Rb4CaBr6 in R-3c / DFT (r2SCAN) / density 3.43 g/cm3 / E_compound − E_competing phases -11 meV per atom / atomisation energy per atom 3.29 eV/atom
V5Se4 in I4/m, no spin / DFT (r2SCAN) / density 6.61 g/cm3 / atomisation energy per atom 4.45 eV/atom / N(EF) 0.726 per eV per atom
ZnIn2S4 in I-4 / DFT (r2SCAN) / density 4.15 g/cm3 / E_compound − E_competing phases 12 meV per atom / atomisation energy per atom 3.39 eV/atom; vs lab value: ZnIn2S4 ((III)a layered polytype, R3m): density = 4.42 g/cm³
Ba3NiO4 in R-3 / r2SCAN+U / density 5.99 g/cm3 / E_compound − E_competing phases 30 meV per atom
Sr3Ni3Ga4 in R3m / DFT (r2SCAN) / density 5.60 g/cm3 / E_compound − E_competing phases -23 meV per atom / atomisation energy per atom 3.53 eV/atom / N(EF) 0.25 per eV per atom
LaYO3 in Ibca / DFT (r2SCAN) / density 5.50 g/cm3 / E_compound − E_competing phases 31 meV per atom / atomisation energy per atom 7.06 eV/atom
Cs3Fe2Cl9 in P-3m1 / r2SCAN+U+rVV10 / density 3.58 g/cm3 / E_compound − E_competing phases 29 meV per atom
KWN2 in I-42d / DFT (r2SCAN) / density 5.69 g/cm3 / E_compound − E_competing phases 70 meV per atom / atomisation energy per atom 5.14 eV/atom / N(EF) 0.44 per eV per atom
Cs2BeTe2 in Ibam / r2SCAN+rVV10 / density 4.50 g/cm3 / E_compound − E_competing phases -37 meV per atom / atomisation energy per atom 3.09 eV/atom
ordered Cd0.8Zn0.2S in R3m / r2SCAN+rVV10 / density 4.70 g/cm3 / E_compound − E_competing phases 23 meV per atom / atomisation energy per atom 3.03 eV/atom
Ba8PbNi7F32 in P1 / r2SCAN+U / density 5.28 g/cm3 / E_compound − E_competing phases 28 meV per atom
BiGa2S4 in P4/nnc / r2SCAN+rVV10 / density 4.70 g/cm3 / E_compound − E_competing phases -27 meV per atom / atomisation energy per atom 3.69 eV/atom
InAsO3 in Pnma / r2SCAN+rVV10 / density 6.37 g/cm3 / E_compound − E_competing phases 23 meV per atom / atomisation energy per atom 4.41 eV/atom
K2Se3 in Cmc21 / r2SCAN+rVV10 / density 3.51 g/cm3 / E_compound − E_competing phases -40 meV per atom / atomisation energy per atom 2.94 eV/atom; vs lab value: density = 3.31 g/cm³ (directly measured, not X-ray density)
fluoborite (Mg3(BO3)F3) / r2SCAN+rVV10 / density 3.05 g/cm3 / E_compound − E_competing phases -18 meV per atom / atomisation energy per atom 5.68 eV/atom; vs lab value: density = 2.96 g/cm³ (nocerine)
ordered Mg0.25Hg0.75Te in P-43m / SCAN / density 6.93 g/cm3 / N(EF) 0.00 per eV per atom
Co3Al2B2 in Cmmm / DFT (r2SCAN) / density 6.20 g/cm3 / E_compound − E_competing phases 46 meV per atom / atomisation energy per atom 5.16 eV/atom / N(EF) 0.29 per eV per atom
Ru3Ir5 in I-4m2 / DFT (r2SCAN) / density 18.83 g/cm3 / E_compound − E_competing phases 11 meV per atom / atomisation energy per atom 6.85 eV/atom / N(EF) 0.88 per eV per atom
CaZnTeSe in R3m / r2SCAN+rVV10 / density 4.08 g/cm3 / E_compound − E_competing phases 234 meV per atom / atomisation energy per atom 3.48 eV/atom
Sm2Cu2Tl in P4/mbm / DFT (r2SCAN) / density 9.45 g/cm3 / E_compound − E_competing phases 15 meV per atom / N(EF) 0.70 per eV per atom
ordered Sn0.5Ge0.5Se in Pmc2_1 / r2SCAN+rVV10 / density 5.72 g/cm3 / E_compound − E_competing phases 22 meV per atom / atomisation energy per atom 3.55 eV/atom
NbMo in Pm-3m, no spin / DFT (r2SCAN) / density 9.40 g/cm3 / atomisation energy per atom 6.16 eV/atom / N(EF) 0.557 per eV per atom
BaZnP2O7 in P-1 / DFT (r2SCAN) / density 4.34 g/cm3 / E_compound − E_competing phases -24 meV per atom / atomisation energy per atom 5.35 eV/atom
Cs2Zn3SnP4 in Cm / r2SCAN+rVV10 / density 4.69 g/cm3 / E_compound − E_competing phases 14 meV per atom / atomisation energy per atom 2.86 eV/atom